First-principles data

Crystal  System  Theory  Remark  Formation energy of the most stable site plus percolation barrier for migration, charge +1 [eV]
hydrogen interstitial (H_i) in amorphous In-Zn oxide with In:Zn = 1:3  simulation cell of 153 atoms, sample ID 3, Fermi level at the conduction band bottom, energies vs. ½H₂  r2SCAN meta-GGA  a learned potential made the glass; the activation energy is too high, to judge by measurements  -0.33